Calculated properties

The 24 Zn atoms in In-Zn-O in the amorphous phase (In:Zn at. ratio 2:1) (no defects, quench #4) was studied in r²SCAN (remark: not checked against measurements; a learned potential made the glass), where its initial-state ΔBE(Zn 1s), avg. of the 16 atoms bonded to 4 O vs. avg. of all Zn equals -0.02 eV and its initial-state ΔBE(Zn 1s), avg. of the 8 atoms bonded to 5 O vs. avg. of all Zn equals 0.04 eV.

Within r²SCAN, the 12 Zn atoms in amorphous In-Ga-Zn oxide (In:Ga:Zn = 1:4:1) (defect-free, quenched sample 4) (remark: not checked against measurements; a learned potential made the glass) is found to have an initial-state ΔBE(Zn 1s), avg. of the 8 atoms bonded to 4 O vs. avg. of all Zn of 0.06 eV and an initial-state ΔBE(Zn 1s), avg. of the 3 atoms bonded to 5 O vs. avg. of all Zn of -0.25 eV.